Calculated properties

Cu$_{2}$CdGeS$_{3}$Se (Cm)
functional: PBEsol+D3(BJ)
remark: doubtful: it includes the strain energy of another functional's geometry
ΔH$_{f}$: -0.39 eV/atom

MnCoP (P$\bar{6}$2m)
functional: PBEsol
ΔH$_{f}$: -0.69 eV/atom